{"compound": "Br5 K2 Pu1", "space_group": "Pnma", "method": "r²SCAN+U", "calculated band gap Eg [eV]": 1.8}
{"compound": "C26H28N6O4S2", "space_group": "P-1", "method": "HSE06 hybrid DFT", "calculated band gap Eg [eV]": 3.8}